Within r2SCAN+rVV10, CsYTe2 (space group P3m1) (remark: or more) is found to have a m_h* along the heaviest direction of 50 m₀.

cadmium zirconate (CdZrO3) (space group R-3, rhombohedral) was studied in r2SCAN+rVV10, where its m_h* along the heaviest direction equals 2.45 m₀, its vertical energy spacing from the valence band edge to the next band below equals 0.38 eV, its smallest splitting between the lowest and next conduction bands near the conduction band minimum equals 1.64 eV and its smallest energy separation to the next band among states near the valence band maximum equals 0.00 eV.

silver selenite (Ag2SeO3) (space group Cm, monoclinic) was studied in r²SCAN, where its m_h* along the heaviest direction equals 26.64 m₀, its vertical energy spacing from the valence band edge to the next band below equals 0.68 eV, its smallest splitting between the lowest and next conduction bands near the conduction band minimum equals 1.89 eV and its smallest energy separation to the next band among states near the valence band maximum equals 0.43 eV.

NaLiBa2Sb2 (space group Pmma, orthorhombic) was studied in r2SCAN+rVV10, where its m_h* along the heaviest direction equals 0.57 m₀, its vertical energy spacing from the valence band edge to the next band below equals 0.21 eV, its smallest splitting between the lowest and next conduction bands near the conduction band minimum equals 0.03 eV, its smallest energy separation to the next band among states near the valence band maximum equals 0.14 eV, its mean effective mass m* of the heavier charge carrier equals 0.40 m₀ and its electron–hole directional contrast equals 7.9.

Within r2SCAN+rVV10, NaAlS2 (space group R-3m, rhombohedral) is found to have a m_h* along the heaviest direction of 11.62 m₀, a vertical energy spacing from the valence band edge to the next band below of 0.49 eV, a minimum vertical separation between the two lowest conduction bands near the CBM of 1.83 eV and a smallest energy separation to the next band among states near the valence band maximum of 0.00 eV.

lithium peroxide (Li2O2) (space group P-62m, hexagonal) was studied in r²SCAN, where its m_h* along the heaviest direction equals 3.35 m₀, its vertical energy spacing from the valence band edge to the next band below equals 0.00 eV, its smallest splitting between the lowest and next conduction bands near the conduction band minimum equals 0.07 eV, its smallest energy separation to the next band among states near the valence band maximum equals 0.00 eV, its abs(E_c↑ − E_c↓) equals 0.00 eV and its abs(E_v↑ − E_v↓) equals 0.00 eV.

SnI2 (space group Pmmn) was studied in r²SCAN, where its m_h* along the heaviest direction equals 1.12 m₀, its vertical energy spacing from the valence band edge to the next band below equals 0.10 eV, its smallest splitting between the lowest and next conduction bands near the conduction band minimum equals 0.00 eV, its smallest energy separation to the next band among states near the valence band maximum equals 0.00 eV and its r2SCAN hole effective mass averaged in the layer plane equals 0.39 m₀.

When ZnS (F-43m) is measured, the hole mass is 0.59 m_e (zincblende, 300 K). Within r²SCAN, zinc-blende ZnS is found to have a m_h* along the heaviest direction of 0.775 m₀ and a vertical energy spacing from the valence band edge to the next band below of 0.00 eV.